Computed values

At the GGA-PBE level, TaNbO5 [Cm] shows an average volume per atom of 18.3 Å3/atom.
At the r²SCAN level, the (110) face of Li$_{2}$AuGa intermetallic [No. 216] (4.4 Å film) shows a DOS within ~0.2 eV of E$_{F}$ of 0.235 states/eV per atom.